DFT results

CuSiO3 (Pmma), +0.5% biaxial strain in the (001) plane
functional: r²SCAN+D3(BJ)
remark: not the ground state; without LO-TO splitting
highest-frequency Γ mode without LO–TO splitting: 1094 1/cm

monoclinic Ge<sub>2</sub>P<sub>6</sub>SiZn<sub>3</sub> (C2)
functional: PET-OMat-S (machine-learned potential)
remark: without LO-TO splitting
highest-frequency Γ mode without LO–TO splitting: 447 1/cm

monoclinic AlNi<sub>2</sub>Pt<sub>2</sub> (C2/m)
functional: DFT-HSE06
remark: without LO-TO splitting
highest-frequency Γ mode without LO–TO splitting: 313 1/cm

tetragonal CaNPt (P4<sub>2</sub>/mmc), (110) plane strained biaxially by +3%
functional: PET-MAD-S 1.6 (machine-learned potential)
remark: without LO-TO splitting
highest-frequency Γ mode without LO–TO splitting: 864 1/cm

tetragonal Ag<sub>2</sub>GeHgS<sub>4</sub> (I-42m)
functional: DFT-r2SCAN
remark: without LO-TO splitting
highest-frequency Γ mode without LO–TO splitting: 371 1/cm

orthorhombic As<sub>3</sub>CsMgZn<sub>3</sub> (Pmm2)
functional: PET-OMAD-S (machine-learned potential)
remark: without LO-TO splitting
highest-frequency Γ mode without LO–TO splitting: 302 1/cm

cubic In<sub>4</sub>Pt (Pm-3m)
functional: PET-OMat-S (machine-learned potential)
remark: without LO-TO splitting
highest-frequency Γ mode without LO–TO splitting: 220 1/cm

rhombohedral AlBGa<sub>4</sub>N<sub>6</sub> (R3)
functional: DFT-r2SCAN
remark: without LO-TO splitting
highest-frequency Γ mode without LO–TO splitting: 803 1/cm